Calculated properties

When BePbN2 [I-42d] (on the lattice of BeGeN2) is calculated with HSE06, the calculated Eg is 1.7 eV.
We ran r²SCAN on Fe13 Ni1 [Amm2] (under biaxial strain of -1.5% in the (100) plane) (remark: doubtful: it relaxed to a cell whose proportions differ from the given one's by over 8%) and found that its density of states within about 0.4 eV of the Fermi energy is 0.731 states/eV per atom, its spin polarization ratio near the Fermi energy is -64.42 %, its largest local spin magnetic moment μ_spin is 2.894 Bohr magnetons, its ΔE vs. the undeformed cell is 6.788 meV per atom and its avg. in-plane stress (+ = tension) is -6.069 GPa.
When C8 O4 Se2 [Pnnm] (pressure: 0.5 GPa) is calculated with LDA, the calculated Eg is 1.1 eV.
We ran LDA on C3H3IO2 [Cmce] (at 2 GPa) and found that its calculated smallest direct gap is 2.281 eV.
When As1 Au1 C2 Ti4 [P-6m2] is calculated with MACE-MPA-0 (machine-learned potential) (remark: without LO-TO splitting), the highest Γ-point phonon frequency is 493 cm-1.
When BaLi4Sb2 [R-3m] is calculated with PBEsol, the median optical transition energy is 2.972 eV.
We ran PBEsol on B1 Cr1 [P6_3/mmc] and found that its density of states within about 0.2 eV of the Fermi energy is 0.684 states/eV per atom and its ⟨vF⟩ is 2.811 10⁵ m/s.
When Fe2CoNi9 [P4/mmm] is calculated with PBEsol, the formation energy from the elements is 0.0 eV per atom.